DFT results

Formula, Theory, Remark, Born effective charge averaged over In atoms [e], Born effective charge averaged over O atoms [e], Born effective charge averaged over Sn atoms [e], Born effective charge averaged over Zn atoms [e]
a-ITZO (Zn:Sn:In = 38:33:29), r²SCAN+rVV10, a learned potential made the glass, 3.31, -2.10, 3.98, 2.19